Computed values

We ran PBEsol on gallium at the Σ5 (001) twist grain boundary in face-centered cubic copper (one solute atom per 0.64 nm²) (remark: the same calculation in r2SCAN missed its lab check) and found that its segregation energy from a substitutional site in bulk Cu (negative if bound) (most stable site) is -0.15 eV.
When Br at the coincidence interface of Cu(111) with Ru(0001) (substituting on the most open Cu site, one solute atom per 0.72 nm², matched at 13:12 surface cells, rotated by 16.1°, Ru strained by -2.7% and -2.7%) is calculated with r2SCAN (remark: not checked against measurements; an idealized interface, with no sites tried inside the Ru), the segregation energy from a substitutional site in bulk Cu (negative if bound) is -0.43 eV.
We ran r2SCAN on Pt at the coincidence interface of Cu(111) with Ta-terminated trigonal Ta2N(0001) (one solute atom per 0.72 nm², matched at 13:9 surface cells, rotated by 13.9°, Ta2N strained by -1.2% and -1.2%) (remark: not checked against measurements; an idealized interface, with no sites tried inside the Ta2N) and found that its segregation energy from a substitutional site in bulk Cu (negative if bound) (most stable site) is -0.33 eV.